First-principles data

the anatase polymorph of TiO₂ with substitution of 1 Ti by Zn and 2 O by F in every 8 formula units (lowest-energy configuration found, relaxed to zero stress, space group P4̄2m, parent anatase axes with a ≤ b) was studied in PBEsol (remark: the same calculation in r2SCAN+rVV10 missed its lab check), where its soft-mode frequency along a equals 71 cm-1, its soft-mode frequency along b equals 71 cm-1, its soft-mode frequency along c equals 285 cm-1, its soft-mode share of the ionic permittivity along a equals 0.12, its soft-mode share of the ionic permittivity along b equals 0.12 and its soft-mode share of the ionic permittivity along c equals 0.31.
Within r2SCAN+rVV10, one Ga atom on free-standing pristine monolayer 1H-MoSe2 (where it lands) is found to have a Bader charge of Ga of 0.59 e and a shortest Ga-Se distance of 2.74 Å.
An O atom (bonded to 1 In and 2 Zn at 1.92 to 2.08 Å) in amorphous 2:1:1 indium-gallium-zinc oxide (non-defective cell, melt-quench realization 2) was studied in r2SCAN with semicore states (remark: such values missed their lab check; a learned potential made the glass), where its quadrupole coupling C_Q of ¹⁷O equals 2.63 MHz.
the dissociation of adsorbed SiF₂ into adsorbed SiF and F on Ir(211) was studied in RPBE//rev-vdW-DF2, where its activation barrier from the adsorbed reactant equals 0.94 eV and its energy of the transition state relative to the gas-phase reactant equals -1.94 eV.
An In atom (bonded to 5 O; 3.61 Å from the defect) at an O vacancy (charge 0; the missing O was bonded to 2 Ga and 1 Zn; nearest metals Ga at 2.1 Å, Ga at 2.4 Å, Zn at 2.6 Å, In at 3.6 Å and In at 3.6 Å) in a-InGaZnO₄ (low density, 4.75 g/cc) was studied in r²SCAN (remark: such values missed their lab check, which had only other elements; a learned potential made the glass), where its quadrupole coupling C_Q of ¹¹⁵In equals 277 MHz and its field-gradient asymmetry η equals 0.67.
monolayer MoS₂ supported by a polar CuGaP₂Se₆ monolayer (2×2 MoS₂ overlayer on the face opposite Cu of a 1×1 polar layer strained to match it, polarization directed away from the overlayer) was studied in r2SCAN+rVV10 (remark: not checked against measurements), where its valence band maximum relative to the vacuum above (at Γ in the supercell's folded zone) equals -6.045 eV, its share of the valence band maximum on layer 1 from the bottom equals 100 %, its share of the valence band maximum on layer 2 from the bottom equals 0.00 %, its conduction band minimum relative to the vacuum above (at Γ in the supercell's folded zone) equals -4.793 eV, its share of the conduction band minimum on layer 1 from the bottom equals 97 % and its share of the conduction band minimum on layer 2 from the bottom equals 3 %.
Within HSE06-D3(BJ)//r2SCAN+rVV10, the reaction CH3* + H* → CH4(g) (recombinative desorption) at neighbouring atoms of two dimers in one row (Si-CH3 and Si-H) on Si(001) 2×1 surface without co-adsorbates (cell cross-section 2.36 nm² parallel to the surface) (remark: r2SCAN+rVV10 missed its lab check on barriers) is found to have an activation barrier of 2.83 eV and a reverse barrier (from the adsorbed products) of 1.39 eV.
Within r²SCAN, an O atom (bonded to 4 Zn; 2.37 Å from the defect) at an O vacancy holding one H (charge -1; as H on metal; the missing O was bonded to 1 In, 1 Ga and 2 Zn; nearest metals Zn at 1.4 Å, Ga at 1.6 Å, Zn at 2.3 Å, In at 2.4 Å and Ga at 3.4 Å) in amorphous 1:3:2 indium-gallium-zinc oxide (remark: not checked against measurements; a learned potential made the glass; it may ionize in a larger cell; metals trap two of the electrons, and in HSE06 such forms are almost never as stable as charge +1; without the cell's charged background, about 0.2 eV higher per unit of positive charge; with the core hole its sign may differ) is found to have an initial-state O 1s binding-energy shift (relative to its element's mean in the defect-free film) of -0.36 eV and an initial-state O 1s binding-energy shift (relative to the same atom without the defect) of 0.30 eV.